Simulation summary

| Compound | Space group | System | Functional | Remark | Result |
|---|---|---|---|---|---|
| bare Ir(111) | - | Al atom (bonded to H and 2 C) of intact adsorbed AlHMe2, coverage 0.98 per nm² | RPBE ΔSCF on r2SCAN+rVV10 geometries | its lab check passed, but had no case like this; its calibration, in a metal, may not carry over; at best metastable, as a reacted form is lower; a charge-transfer final state, so the main line may lie higher | core-level Al 2p3/2 binding energy (from the Fermi level, calibrated to one measured line) 73.24 eV |
| reaction Ru(acac)2(CO)2* → Ru(acac)(CO)2* + acac* on Al-terminated RuAl(100) precovered with 22.3 Ru per nm² | - | 1.61 nm² cell, acac: acetylacetonate | r2SCAN+rVV10//rev-vdW-DF2 | the same calculation in rev-vdW-DF2 missed its lab check on clean surfaces' barriers; may include the slab's own magnetism; the program warned about an electronic state; the search may have missed a lower arrangement of the layer; DFT didn't follow the whole path | activation barrier from the adsorbed reactant 0.58 eV |
| S-vacancy–2H complex near the interface of an amorphous HfO2 overlayer on monolayer MoS2 | - | 1.5 Å from interface 1, on the MoS2 monolayer side | HSE06+D3(BJ) | one site in one model; a nearby site is lower; a lower state of another sort isn't counted; a broken-symmetry spin state; its depth differs with its charge; not checked against measurements | binding energy (positive if bound) relative to 2 free H atoms (charge -1 before and after) 5.41 eV |
| aqueous-phase H2O + SiH3-SiH3 step cleaving the Si-Si bond (cluster representation of silicon) | - | model with 2 extra explicit waters, reacting directly in pure water without forming an adduct | r2SCAN-D4/SMD//B3LYP-D4 | this method missed its lab check | Gibbs energy of the reactant complex relative to the separated reactants (25 °C) 21.9 kJ/mol; Gibbs energy of the transition state relative to the separated reactants (Si-O forms, Si-Si breaks and H transfer, 25 °C) 138.5 kJ/mol; Gibbs energy of the product complex relative to the separated reactants (25 °C) -51.0 kJ/mol |
| AlN(0001) with 0.75 F per top-layer Al atom | - | surface Al atom (bonded to F and 3 N; 1.7 Å below the adsorbate-free surface's top heavy atom) beside reacted SiH2Cl2 (split into ClH2Si (on Al and F) and Cl (on Al)), coverage 1.00 × 10¹⁴ cm⁻² | HSE06 ΔSCF on r2SCAN+rVV10 geometries | its lab check passed, but had no case like this; the slab has an unscreened polarization field; the slab's own field lowers the top's lines by roughly 0.55 eV against the substrate's; other products may be lower | core-level Al 2p3/2 binding-energy shift (relative to the substrate's own line) -0.31 eV |
| aqueous [TiO(C6H5O)(OH)3]²⁻ | - | distorted square pyramidal, singlet, ligand bound by 1 phenolic O; ligand, in any protonation state: phenolate | ωB97M-V/SMD//B3LYP-D4 with no outer waters | - | Wiberg bond order from Ti to the ligand's phenolic O 0.47; Wiberg bond order from Ti to oxo 1.64; lowest Wiberg bond order from Ti to hydroxide 0.61; highest Wiberg bond order from Ti to hydroxide 0.62 |
| interstitial O near the SiO2/Si0.75Ge0.25(001) interface, with the Si0.75Ge0.25 strained to Si | - | 8.5 Å into the Si0.75Ge0.25 from interface 1, bonded to 2 Si at charge 0 | DFT-HSE06 | one site in one model; shallow levels aren't counted | stable charge across the gap of Si0.75Ge0.25 0.00 e |
| a-InGaZnO (In:Ga:Zn = 1:2:1) | - | O vacancy with one H 3.7 Å away (charge 0; as H on metal; the missing O was bonded to 1 In and 2 Ga; the metals nearest to the vacant site are In at 1.7 Å, Ga at 1.8 Å, In at 2.7 Å, Ga at 2.8 Å and Ga at 3.2 Å) | DFT-HSE06 | not checked against measurements; a learned potential made the glass; it may ionize in a larger cell | energy relative to the mean of the two neighbouring charge states (positive if this form is never stable) 1.04 eV |
| amorphous In-Ga-Zn oxide (In:Ga:Zn = 1:4:1) | - | O atom (neighbours Ga at 1.91 Å (which has 5 O), In at 2.06 Å (5 O), In at 2.16 Å (6 O)), defect-free, quenched sample 3, 1 eV broadening, energy scale calibrated to ZnO's measured peak | LAK with a full core hole on r2SCAN geometries | such values missed their lab check; a learned potential made the glass | onset of the O K-edge absorption (where the cross-section reaches 0.25 Mb) 531.62 eV; centroid of the O K-edge absorption (over 528 to 548 eV) 538.45 eV; peak energy of the O K-edge absorption (1st of 2 peaks) 533.4 eV; peak energy of the O K-edge absorption (2nd of 2 peaks) 538.8 eV |
| bilayer of a-HfO2 on top of a-SiO2 | - | Hf atom (bonded to 4 O at 1.95 to 2.09 Å and 2 F at 2.11 to 2.24 Å; bonded to the added F; 0.6 Å into the amorphous HfO2 from the interface) at an O vacancy with added 2 F (charge 0; 0.8 Å into the amorphous HfO2 from the interface) in a stack | r2SCAN ΔSCF on HSE06 geometries | atoms' shifts narrowly missed their lab check; one small model of the interface; includes a wider rearrangement of the stack; the frozen core made Hf's shifts 21% too large in test molecules | core-level Hf 4f binding-energy shift (relative to the same atom without the defect) 0.62 eV |
| SiH2I2(ads) → SiHI2(ads) + H(ads) on Si-terminated TaSi2(10-12), CH3O-precovered at 7.9 nm⁻² | - | simulation cell of 1.53 nm² in the surface plane | RPBE//rev-vdW-DF2 | the surface itself rearranges; the layer rearranges into a lower form than its reference; the layer has a lower arrangement that the search missed; counts from the reactant's rearranged layer; the top may be too high, as its layer is in a higher form than the reactant's; the search may have missed a lower arrangement of the layer; may include a further rebuilding of the surface | reverse activation barrier from the separately adsorbed products 1.38 eV |
| a 4-atom W cluster on bare monoclinic WO3(001) | - | lowest flat-lying form | r2SCAN+rVV10 | may include a change of the surface itself; an atom lies within the surface | shortest W-W distance within the cluster 2.43 Å; shortest distance to a surface O atom 1.94 Å; net Bader charge on the cluster 4.55 e; net Hirshfeld spin moment on the cluster 0.9 μB; adhesion energy against the free cluster frozen in this shape (positive if bound) 12.84 eV |
| CoCp2 adsorbed on hydroxylated wurtzite ZnO(0001), with 5.6 bridging OH per nm² | - | coverage 0.92 per nm², reacted: split into CoC5H5 (on O) and C5H5 (on Zn), 5 Co-C bonds opened | ωB97M-V//r2SCAN+rVV10 | not checked against measurements; the slab has an unscreened polarization field; other products may be lower | reactive adsorption energy from the gas (negative if exothermic) -1.88 eV |
| As-site-doped AlAs (F-43m) with 6.8×10²⁰ C atoms per cm³ (3.12% of that sublattice) | - | periodic dopants in the neutral charge state, lattice vectors of the r2SCAN-relaxed undoped host, spin-orbit effects omitted | HSE06 on r2SCAN geometries | this method missed its lab check | calculated change in the band gap on doping (between the host-like band edges) -0.053 eV |
| wurtzite GaN | P6_3mc | (Fe_{Ga} + In_{Ga}) complex, charge 0, spin 5/2, about Cs symmetry, nucleus: N with 2 Ga at 1.93 Å, 1 Fe at 1.95 Å and 1 In at 2.10 Å, 1.95 Å from the atom with the most spin | r2SCAN on HSE06 geometries | - | quadrupole coupling eQVzz/h of ¹⁴N -0.63 MHz; net spin on the atom (in its Voronoi cell) 0.198 electrons |
| α-cristobalite SiO2(101) slab bearing 4.9 single silanols (≡Si-OH) per square nanometer of surface | - | band of the O-H stretch of hydrogen-bonded OH bonded to Si (one mode per cell) at the reacting site after the step O-SiMe3* + MgCp2 → O-Mg(C5H5)* + Si(C5H5)Me3 (earlier: SiMe3(NMe2) binds at O-H and loses NMe2 as HNMe2), lateral cell size 1.6 nm² | r2SCAN+rVV10 | such values missed their lab check in r2SCAN+rVV10; the product may have lower forms; rough for a hydrogen-bonded group | anharmonic wavenumber (Morse estimate) 3336 cm-1 |
| the transition state of the gas-phase silylation Sn(CH3)4 + Si2H6 → Sn(SiH3)(CH3)3 + SiH3CH3 | - | singlet path | ωB97X-D3(BJ) | - | Sn-C distance (breaking bond) 2.58 Å; Sn-C Mayer bond order (breaking bond) 0.37; Si-Si distance (breaking bond) 2.41 Å; Si-Si Mayer bond order (breaking bond) 0.74; Sn-Si distance (forming bond) 3.04 Å; Sn-Si Mayer bond order (forming bond) 0.28 |
| baddeleyite (ZrO2) | - | (Nb_{Zr} + Sc_{Zr}) complex, charge -1, spin 1/2, about C1 symmetry, nucleus: Zr with 7 O at 2.04 to 2.29 Å, 3.41 Å from the atom with the most spin | DFT-HSE06 | hardly checked against measurements for such a metal; the isotropic part lacks core polarization | axial ⁹¹Zr hyperfine coupling b (A∥ = a + 2b) 0.67 MHz |
| t-phase Hf0.25Zr0.75O2 (P42/nmc) with 6.25% Al (cation-site basis) and 1.56% compensating O vacancies (O-site basis) | - | fully relaxed Zr23Hf7Al2O63 supercell, one special quasi-random structure | r2SCAN+rVV10 | - | volume per cation site 33.17 Å³ |
| the aqueous cleavage of the Si-O bond of SiF3-OSn(OH)3 (a cluster model of a silicate of Sn) by acid hydrolysis with H3O⁺ | - | 3 further explicit waters, etchant at 1 mol/L, associative path | ωB97M-V/SMD//B3LYP-D4 | this method missed its lab check; a structure keeps a stray imaginary mode; includes the metal's uptake of water; the metal may hold too few waters; forms with a further bridge, which can be much lower, were left out | Gibbs energy of the second transition state relative to the separated reactants (2 H transfers, 25 °C) 6.1 kJ/mol |
| aqueous Si–N bond cleavage in Si(NH2)2F-NH2 (Si3N4 cluster model) by H2O with the assistance of H3PO4 | - | plus 3 explicit H2O, etchant conc. 1 M, proceeding associatively on a path other than the lowest found | ωB97M-V/SMD//B3LYP-D4 | this method missed its lab check; ωB97M-V's Si-N barriers are far below those from measured etch rates | Gibbs energy barrier at 25 °C (largest rise from the reactants or any minimum reached first) 53.2 kJ/mol |
| a Si dangling bond (backed by two Ge and one Si) near the interface of HfO2/SiO2 on Si0.75Ge0.25(001) strained to Si | - | 0.6 Å into the Si0.75Ge0.25 from interface 4, the lower (001) face of Si0.75Ge0.25 against SiO2, total charge +1, reaction: Si-H → H in one of that atom's back bonds | HISS | one path at one site in one model; a carrier stays in the bands, so the reacting atoms have another charge; the same calculation in HSE06 missed its lab check | forward barrier 1.73 eV; reverse barrier 0.29 eV; reaction energy (final less initial state) 1.45 eV |
| uncovered Al(111) substrate | - | one impact of a neutral 25 eV Ar atom, at normal incidence, aiming point 0.1 Å from the highest Al atom, line of incidence 0.10 Å from surface Al and 1.54 Å from Al at a depth of 2.5 Å, substrate at 0 K, when the force on the projectile peaks | DFT-r2SCAN | not checked against measurements; one trajectory, not a mean | potential energy (relative to the slab at rest and the projectile far away) 11.48 eV |
| sp²-bonded amorphous BN | - | reaction B-N + HBr → B-Br + H-N of one molecule with one B-N bond, in the product state for one representative 1.44 Å B–N bond, attacked B initially coordinated by 3 N, leaving N by 3 B at 110° and 119° to that bond | r2SCAN+rVV10 | the glass is a bond-switching model | Bader charge of the attacked B 2.06 e; Bader charge of the leaving N -1.92 e; Bader charge of the molecule's Br -0.59 e; Bader charge of the transferred H 0.42 e |
| Ni interface diffusion at the Cu(111) ∥ β-Si3N4(0001) CSL interface | - | 9:1 coincidence cell, rotation angle 0°, Si3N4 strained by -0.3% and -0.3% | DFT-PBEsol | the same calculation in r2SCAN missed its lab check; an idealized interface | energy of the substitutional Ni above the most stable state of Ni there 0.00 eV; energy of the pair of substitutional Ni and a vacancy on Cu sites above the most stable state of Ni there 0.90 eV; energy of the Ni interstitial or interstitialcy above the most stable state of Ni there 0.48 eV |
| sapphire (Al2O3) | - | (Ge_{Al} + Zn_{Al}) complex, ground-state configuration in each charge state | DD-r2SCAN | not checked against measurements | relaxation volume (charge +1, Fermi level at the valence band top) 5.3 Å³; relaxation volume (charge +1, Fermi level at the conduction band bottom) 13.3 Å³ |
| reaction of Si(CH3)2(OSiH3)(CH2CH2CF3) with H2O in water to give Si(OH)(CH3)2(CH2CH2CF3) and SiH3(OH) | - | un-ionized molecules at 1 M in pure water, without explicit solvation | ωB97M-V/C-PCM//B3LYP-D4 | checked against only a few measurements | Gibbs energy of reaction at 25 °C 9.5 kJ/mol |
| baddeleyite-type HfO2 | - | (Al_{Hf} + W_{Hf}) complex, charge 0, spin 1/2, about C1 symmetry, nucleus: O with 1 W at 1.96 Å and 2 Hf at 2.13 to 2.17 Å, 1.96 Å from the atom with the most spin | DFT-HSE06 | - | principal ¹⁷O hyperfine value (smallest in size) 7.09 MHz; principal ¹⁷O hyperfine value (middle in size) 8.55 MHz; principal ¹⁷O hyperfine value (largest in size) -13.8 MHz; core-polarization part of the isotropic ¹⁷O hyperfine coupling 3.39 MHz |
| 2H-MoSe2 | - | Fe_{Mo} | r2SCAN+rVV10 | - | distance from the Fe atom to its nearest neighbour, Se (charge +1) 2.40 Å; displacement of the Fe atom from the lattice site (charge +1) 0.13 Å; distance from the Fe atom to its nearest neighbour, Se (charge -1) 2.39 Å; displacement of the Fe atom from the lattice site (charge -1) 0.14 Å |
| low-density amorphous InGaZnO4 (5.53 g/cm³) | - | O atom (neighbours Zn at 1.90 Å (which has 4 O), Ga at 1.96 Å (6 O), In at 2.09 Å (6 O)), pristine structure from quench run 7, 1 eV line broadening, absolute energy scale set by the measured peak of ZnO | r2SCAN with half a core hole | such values missed their lab check; a learned potential made the glass | onset of the O K-edge absorption (where the cross-section reaches 0.25 Mb) 531.17 eV; centroid of the O K-edge absorption (over 528 to 548 eV) 538.95 eV; peak energy of the O K-edge absorption (1st of 4 peaks) 533.8 eV; peak energy of the O K-edge absorption (2nd of 4 peaks) 536.7 eV; peak energy of the O K-edge absorption (3rd of 4 peaks) 541.1 eV; peak energy of the O K-edge absorption (4th of 4 peaks) 545.7 eV |
| Nb interstitial in a-Cu50Ta50 | - | geometry-optimized from the largest cavities, site average | DFT-r2SCAN | not checked against measurements; a learned potential made the glass; some hops end in hardly any well | solution energy at the easiest hop's saddle (against bulk Nb) 2.06 eV |
| bare Ta(110) | - | F atom (bonded to 3 Ta of the surface; one of 2 alike) of reacted MoF6 (split into F4Mo (on Ta) and 2 × F (on Ta)), coverage 0.81 per nm² | PBEsol ΔSCF on r2SCAN+rVV10 geometries | its lab check passed, but had no case like this; other products may be lower | core-level F 1s binding energy (from the Fermi level, calibrated to one measured line) 685.36 eV |